crystal  case  functional  remark  result
bare, distorted (100) surface of cubic TaN  surface Ta atom (bonded to 5 N, and to C of the adsorbate; 0.6 Å below the adsorbate-free surface's top heavy atom; one of 2 alike) beside reacted CF (split into C (on N and Ta) and F (on Ta)), coverage 0.65 × 10¹⁴ cm⁻²  r2SCAN ΔSCF on r2SCAN+rVV10 geometries  its lab check passed, but had no case like this; the thin slab distorts; the surface is metastable, as it has a lower form; the slab is probably too thin, so it may be 0.4 eV off; its calibration, in a metal, may not carry over; other products may be lower  binding energy of the Ta 4f7/2 photoemission line (zero at the Fermi level, calibrated using one measured line) 24.04 eV
uncovered (110) face of tantalum  surface Ta atom (bonded to 10 Ta, and to Cl and Si of the adsorbate; 0.1 Å above the adsorbate-free surface's top heavy atom) beside reacted Si2Cl6 (split into ClSi (on Ta), 5 × Cl (on Ta) and Si (on Ta)), coverage 0.81 × 10¹⁴ cm⁻²  RPBE ΔSCF on r2SCAN+rVV10 geometries  its lab check passed, but had no case like this; other products may be lower  binding energy of the Ta 4f7/2 photoemission line (zero at the Fermi level, calibrated using one measured line) 22.13 eV; Ta 4f7/2 core-level shift with respect to the substrate line 0.56 eV